Simulation summary

Ni(111) under 3% of biaxial tension by RPBE => E$_{d}$ − E$_{F}$ (outermost-layer Ni atoms) -1.34 eV
the gas-phase dissociative ionization e⁻ + SbMe2(NEt2) → SbMe(NEt2) + CH3⁺ + 2 e⁻ by ωB97M-V//ωB97X-D3(BJ) (remark: not checked against measurements) => reaction threshold energy from thermochemistry at 0 K 12.18 eV
4H-carborundum [P6$_{3}$mc, No. 186], complex formed by a magnesium dopant on a silicon site and a vanadium dopant on a silicon site, 4H polytype, charge +1, spin 1, on the hexagonal site of Si and the quasi-cubic site of Si, about Cs symmetry, nucleus: C with 3 Si at 1.85 to 1.86 Å and 1 Mg at 2.16 Å, 3.41 Å from the atom with the most spin by DD-PBE0 on HSE06 geometries => isotropic ¹³C hyperfine coupling constant 16.7 MHz, axial component b of the carbon-13 hyperfine tensor (A∥ = a + 2b) 15.7 MHz, spin-up minus spin-down electron count in the atom's Voronoi cell 0.335 electrons
an antiparallel bilayer of GaSe-type InTe in AbbA AccA stacking, sites lettered from the bottom, anions in capitals by rev-vdW-DF2 (remark: not checked against measurements; sensitive to the choice of valence shells) => energy difference from the AbbA BaaB stacking 101.27 meV per unit cell, vertical separation between the closest atomic planes of neighboring layers 4.134 angstrom
corundum (aluminum(III) oxide), calcium-chlorine pair ($\mathrm{Ca_{Al}}$–$\mathrm{Cl_{O}}$), charge +1, spin 1/2, about C1 symmetry, nucleus: O with 4 Al at 1.87 to 2.22 Å and 1 O at 2.09 Å, with the most spin by PBEsol on HSE06 geometries => isotropic ¹⁷O HFCC -39.7 MHz, anisotropic part b of the ¹⁷O hyperfine interaction (A∥ = a$_{iso}$ + 2b) -68.8 MHz, ¹⁷O nuclear quadrupole coupling e²Qq/h -6.44 MHz, spin-up minus spin-down electron count in the atom's Voronoi cell 0.427 electrons
gallium monoarsenide, magnesium-sulfur pair ($\mathrm{Mg_{Ga}}$–$\mathrm{S_{As}}$), charge 0, C3v symmetry, local vibrational mode: the highest of 2, shared by the defect's Mg and S by HSE06 at r2SCAN's lattice => ω$_{harm}$ (64-site cell, 1 k-point) 327 cm⁻¹
solid Ti(OCH2tBu)2(C6H6NO)2 (C6H6NO has SMILES [O-]Cc1ccccn1), molecular crystal, s.g. Cc, 2 formula units per primitive cell by rev-vdW-DF2 => mean bond length ⟨d(Ti–O)⟩ 1.895 angstrom, mean bond length ⟨d(Ti–N)⟩ 2.256 angstrom, nearest O–H distance between neighboring molecules 2.44 angstrom, nearest C–H distance between neighboring molecules 2.78 angstrom, shortest nonbonded H...H distance between molecules 2.25 angstrom, nearest Ti–C distance between neighboring molecules 4.17 angstrom
amorphous In-Ga-Zn oxide (In:Ga:Zn = 3:1:2), O atom (bonded to 3 In and 1 Ga; 2.83 Å from the defect) at an O vacancy holding two H (charge 0; as two H on metals; the missing O was bonded to 1 In and 2 Zn; nearest metals Zn at 2.0 Å, In at 2.0 Å, Zn at 2.3 Å, In at 3.2 Å and Ga at 3.5 Å) by r²SCAN (remark: not checked against measurements; a learned potential made the glass; with the core hole its sign may differ) => O 1s binding energy shift in the initial-state approximation, relative to the O mean in the pristine film 0.42 eV, O 1s binding energy shift without final-state effects, relative to the same atom in the absence of the defect 0.01 eV
Os [P63/mmc], Ti migration by the vacancy mechanism, on Os's site, paired with a vacancy of Os by r²SCAN (remark: this method missed its lab check on differences between solutes) => E$_{a}$ for diffusion, equilibrium c$_{v}$ 6.38 eV, diffusion activation energy at constant vacancy concentration 3.10 eV
SrTiO$_{3}$(001) (tetragonal, TiO$_{2}$-terminated), bare before adsorption of 0.8 HF per nm², 1.21 nm² surface cell by r2SCAN+rVV10 => mean net atomic charge (Bader) before modification, surface Ti that gains 1 added F neighbours 2.29 e, average Bader charge on surface Ti atoms with 1 added F, after surface modification 2.39 e, d$_{bb}$(Ti–O), mean over intact back bonds, before modification, surface Ti bonded to 1 added F 1.929 angstrom, mean bond distance from surface Ti carrying 1 added F to its back-bonded O neighbours, intact bonds, after modification 2.023 angstrom
amorphous In-Ga-Zn oxide (In:Ga:Zn = 1:1:4), O atom (neighbours Zn at 1.95 Å (which has 4 O), In at 2.12 Å (4 O), In at 2.15 Å (4 O), Zn at 2.26 Å (4 O); 2.56 Å from the defect) at an O vacancy (charge 0; the missing O was bonded to 1 In, 1 Ga and 2 Zn; nearest metals Ga at 1.6 Å, Zn at 1.7 Å, In at 2.1 Å, Zn at 2.6 Å and Ga at 3.3 Å), 1 eV broadening, energy scale calibrated to ZnO's measured peak by r2SCAN with half a core hole (remark: not checked against measurements; a learned potential made the glass) => X-ray absorption cross-section σ at O K-edge peak 1 of 3 0.85 Mb, oxygen K-edge photoabsorption cross section at peak 2 of 3 1.22 Mb, oxygen K-edge X-ray absorption cross section at peak 3 of 3 0.58 Mb
OH-terminated amorphous InGaZnO$_{4}$ (6.9 OH nm⁻²), N atom (in C8H19N2Ta; bonded to C and Ta) of the adsorbed product of the step O-H* + O-Ta(NtBu)(NEt2)2* → (O)2Ta(NtBu)(NEt2)* + HNEt2 (earlier: Ta(NtBu)(NEt2)3 binds at O-H and loses NEt2 as HNEt2), adsorbate coverage of 0.86 per nm² by HSE06 ΔSCF on r2SCAN+rVV10 geometries (remark: its lab check passed, but had no case like this; one small patch, and a learned potential made the glass; the surface is metastable, as it has a lower form; the product may have lower forms) => N 1s BE (vs. E$_{vac}$ of the adsorbate-free surface, one-point calibration to experiment) 400.88 eV
indium monophosphide, bismuth dopant on an indium site, most stable geometry for each charge state by DD-r2SCAN => (+1/0) CTL above the VBM 0.77 eV, d(E$_{T}$ − E$_{V}$)/dp, +1/0 level 13 meV/GPa, pressure derivative of the (+1/0) level depth below the conduction-band minimum 75 meV/GPa
WOF$_{4}$(ads) → WF$_{4}$(ads) + O(ads) on WSi$_{2}$(112) (tetragonal, Si termination, H precoverage 7.2 nm⁻²), surface cell area 1.24 nm² by optB88-vdW//rev-vdW-DF2 (remark: the same calculation in rev-vdW-DF2 missed its lab check on clean surfaces' barriers; DFT didn't follow the whole path; it binds differently on the clean surface; the clean surface's value is doubtful) => transition-state energy relative to that on the clean surface, both referenced to the gas phase -0.05 eV
a-In–Ga–Zn–O with cation ratio In:Ga:Zn = 1:2:1, H atom (neighbours Ga at 1.57 Å (which has 4 O); nearest O at 2.29 and 2.64 Å) at an O vacancy with one H 3.7 Å away (charge 0; as H on metal; the missing O was bonded to 1 In and 2 Ga; the metals nearest to the vacant site are In at 1.7 Å, Ga at 1.8 Å, In at 2.7 Å, Ga at 2.8 Å and Ga at 3.2 Å) by r²SCAN (remark: not checked against measurements; a learned potential made the glass; it may ionize in a larger cell; this form is never the stable one in HSE06) => Fermi contact term of the ¹H hyperfine interaction 18.3 MHz, ¹H hyperfine coupling tensor principal component (smallest in magnitude) 17.3 MHz, ¹H hyperfine interaction along the principal axis of second-strongest coupling 17.5 MHz, A$_{max}$(¹H) (hyperfine principal value of largest magnitude) 20.0 MHz
amorphous In-Ga-Zn oxide (In:Ga:Zn = 2:3:1), O atom (bonded to 1 In and 2 Ga; 2.68 Å from the defect) at an O vacancy holding two H (charge 0; as two H on metals; the missing O was bonded to 1 In and 2 Ga; nearest metals Ga at 2.0 Å, In at 2.1 Å, Ga at 2.5 Å, In at 3.0 Å and Ga at 3.4 Å) by HSE06 on r2SCAN geometries (remark: such values missed their lab check; a learned potential made the glass) => NQCC C_Q for ¹⁷O 5.44 MHz
non-crystalline ZrO$_{2}$ layer over a non-crystalline Al$_{2}$O$_{3}$ underlayer, O vacancy (charge 0; 0.9 Å into the amorphous Al2O3 from the interface; nearest its centre are Al at 1.9 Å, Zr at 2.3 Å and O at 2.4 Å) in a stack by PBEsol on HSE06 geometries (remark: atoms' shifts narrowly missed their lab check; one small model of the interface; includes a wider rearrangement of the stack) => defect-induced initial-state O 1s core-level shift for one atom 2.9 Å from the defect center 0.63 eV, defect-induced initial-state O 1s core-level shift for one atom 3.0 Å from the defect center 0.22 eV, defect-induced initial-state O 1s core-level shift for one atom 3.1 Å from the defect center 0.24 eV, defect-induced initial-state O 1s core-level shift for one atom 3.3 Å from the defect center 0.38 eV, defect-induced initial-state O 1s binding-energy shift for one atom 3.4 Å from the defect center (3rd highest value among 3 site types at that distance) -0.21 eV, defect-induced initial-state O 1s binding-energy shift for one atom 3.4 Å from the defect center (2nd highest value among 3 site types at that distance) 0.19 eV
a-GaZnO (Ga:Zn = 1:5), O atom (of a hydroxyl; neighbours Zn at 1.98 Å (which has 4 O), Zn at 2.07 Å (5 O), Zn at 2.40 Å (5 O); H at 0.977 Å; 0.98 Å from the defect) at interstitial H (charge +1; as a hydroxyl; nearest metals Zn at 2.4 Å, Zn at 2.5 Å, Zn at 2.6 Å, Zn at 2.8 Å and Zn at 2.8 Å) by HSE06 on r2SCAN geometries (remark: such values missed their lab check; a learned potential made the glass; the sign means little, as η is near 1) => NQCC C_Q for ¹⁷O 5.33 MHz, quadrupolar asymmetry 0.97
bare monoclinic-phase HfO$_{2}$ (001) substrate, surface Hf atom (bonded to 5 O, and to 2 O of the adsorbate; 0.8 Å below the adsorbate-free surface's top heavy atom) beside reacted Si(OEt)4 (split into C6H15O3Si (on Hf and O) and C2H5O (on Hf)), adsorbate coverage of 0.95 per nm² by PBEsol ΔSCF on r2SCAN+rVV10 geometries (remark: its lab check passed, but had no case like this; the surface is metastable, as it has a lower form; its calibration, in a metal, may not carry over; other products may be lower; less sure for a transition metal in a compound) => Hf 4f7/2 BE (vs. E$_{vac}$ of the adsorbate-free surface, one-point calibration to experiment) 21.94 eV
bilayer of ZrSSe (S-Zr-Se from the bottom) on GaSe sliding from AbbA BcA to AbbA CaB stacking, stacking sequence read from the bottom up, capital letters denote anions, lattice-matched by strain by optB86b-vdW (remark: not checked against measurements; sensitive to the choice of valence shells) => interlayer binding energy (in AbbA BcA stacking) 20.25 meV/Å², sliding barrier out of AbbA BcA stacking 21.21 meV per unit cell, sliding barrier per area (out of AbbA BcA stacking) 1.750 meV/Å², sliding barrier out of AbbA CaB stacking 6.18 meV per unit cell, peak interlayer shear stress (out of AbbA BcA stacking) 344 MPa
reaction NiCp2* → Ni(Cp)* + (Cp)* on Ni/Si-terminated NiSi(111) precovered with 2.6 H per nm², surface cell area 1.54 nm² by r2SCAN+rVV10//rev-vdW-DF2 (remark: the same calculation in rev-vdW-DF2 missed its lab check on clean surfaces' barriers; DFT didn't follow the whole path) => transition-state energy relative to the adsorbed reactant 1.46 eV
(Al, V) co-doped monoclinic Hf$_{0.5}$Zr$_{0.5}$O$_{2}$ (P21/c) with 9.38% Al and 9.38% V on the cation sites, stress-free, Hf$_{13}$Zr$_{13}$Al$_{3}$V$_{3}$O$_{64}$ SQS supercell, one configuration by LDA (remark: not checked against measurements) => shortest axis of the pseudocubic unit cell 5.025 angstrom, intermediate pseudocubic lattice parameter 5.040 angstrom, length of the longest pseudocubic cell edge 5.263 angstrom
adlayer of EtCp on Al-terminated NiAl(100), surface cell area 1.0 nm² by optB88-vdW//rev-vdW-DF2 (remark: not checked against measurements; at best metastable in rev-vdW-DF2; a forced packing, past saturation) => average formation energy per adsorbed species at 5.0 per square nanometre, relative to CH$_{4}$ and H$_{2}$ in the gas phase 6.25 eV
amorphous Si2N2O with 1.7 NH2, 3.4 OH and 3.4 NH per nm², after adsorbing 5.1 HCl per nm², removal of one surface atom as H2O(g), 1.18 nm² cell by r2SCAN+rVV10 (remark: not checked against measurements; a rebuilt layer, which a real surface needn't reach; an upper bound; one patch of a glass that a learned potential made; the starting surface has a lower form) => ΔE$_{rem}$ (minimum over sites found, any ligands supplied by the surface) 2.14 eV